Computed values

We ran MACE-MPA-0 (machine-learned potential) on Cu2Y3 in #65 and found that its volume is 24 Å³ per atom.
We ran PBEsol on a copper substitutional on calcium in Al2Ca2O5 in #46 (1 in 8) and found that its calculated gap between filled and empty levels is 0.731 eV.
We ran r2SCAN+rVV10 on an iodine substitutional on chlorine in VBaO3Cl in #62 (1 in 8) (remark: doubtful: it includes the strain energy of another functional's geometry) and found that its substitution energy is 1.7 eV.
When Co substituting for Ga in zinc-blende GaP in F-43m (1 in 27) is calculated with r²SCAN, the substitution energy is 1.6 eV.
We ran r²SCAN on the (110) facet of Al5Pd4Mn in #123 (4.3 Å film) (remark: doubtful) and found that its density of states within about 0.2 eV of the Fermi level is 0.452 states/eV per atom and its spin polarisation near the Fermi level is -2.31 %.
When a cadmium substitutional on magnesium in Au2YMg in #194 (1 in 8) is calculated with r²SCAN, the density of states within about 0.4 eV of the Fermi level is 0.503 states/eV per atom.
We ran OFR2 on the (100) facet of Al3Ag in #59 (7.3 Å film) and found that its work function is 4.0 eV.
When InHf4N in #10 is calculated with AM05 (remark: doubtful: it includes the strain energy of another functional's geometry), the formation energy is -0.8 eV per atom.
We ran r²SCAN on Sr3Cu2Ge3 in Cmcm and found that its formation energy is -0.5 eV per atom.
We ran r2SCAN+SOC on a neutral La vacancy (next to 3 Sb and 3 Te) in La6BiSb3Te2 in P-1 (36-atom cell) and found that its density of states within about 0.4 eV of the Fermi level is 0.292 states/eV per atom.
We ran PET-OMat-S (machine-learned potential) on Ni4Fe in #12 and found that its formation energy is 0.0 eV per atom.
We ran rMS-RPBEl on the (010) facet of HgCd3MgTe5 in #8 (6.9 Å film) and found that its ionization energy is 5.2 eV.
We ran SCAN+rVV10 on a selenium substitutional on sulfur (site 1 of 4) in Ta2Cu3Tl3S8 in #1 (1 in 16) (remark: doubtful: it includes the strain energy of another functional's geometry) and found that its substitution energy is 0.4 eV.
We ran r2SCAN+D3(BJ)-ATM on a free-standing 2D crystal of PdBr3 in #12 (1 layer) (remark: doubtful: the average over energy may be far from the value at the Fermi level itself, and can even change the other way) and found that its density of states within about 0.2 eV of the Fermi level is 1.458 states/eV per atom.
We ran r2SCAN+D3(BJ) on the neutral fluorine self-interstitial in Ti2CF2 in #164 (35-atom cell) and found that its density of states within about 0.4 eV of the Fermi level is 0.308 states/eV per atom.
We ran rev-vdW-DF2 on VMo2Se6 in #8 and found that its formation energy is -0.7 eV per atom.
When La substituting for Sr (site 2 of 2) in Sr3ScTi2O9 in P-3m1 (1 in 6) is calculated with PET-OMat-S (machine-learned potential), the substitution energy is -3.3 eV.
When Hg2CdMgTe4 in #99 is calculated with r²SCAN, the density of states within about 0.4 eV of the Fermi level is 0.429 states/eV per atom.
We ran HSE06 on a slab model of the (10-11) surface of Zr2Mg (about 14 Å thick, with Ca for the outermost Mg) and found that its calculated band gap is 0.0 eV.
When a platinum substitutional on iridium in Ir4ZrMg3 in #123 (1 in 16) is calculated with HSE06, the substitution energy is -1.0 eV.
When a mercury substitutional on gallium (8-fold site) in Ga4Zr5 in #193 (1 in 16) is calculated with SevenNet-0 (machine-learned potential), the substitution energy is 1.3 eV.
When the (10-10) facet of Zn3Rh2IrZr3 in #189 (18.8 Å film) is calculated with PBEsol, the surface energy is 2.0 J/m².
When a free-standing 2D crystal of VSe2 in #194 (2 layers) is calculated with r²SCAN, the density of states within about 0.2 eV of the Fermi level is 0.345 states/eV per atom, the spin polarisation near the Fermi level is 62.76 % and the largest spin moment on one atom is 1.271 μB.
When the (110) facet of PdRhLa2Ge4 in #38 (7.7 Å film) is calculated with optB88-vdW (remark: doubtful: it includes the strain energy of another functional's geometry), the surface energy is 1.2 J/m².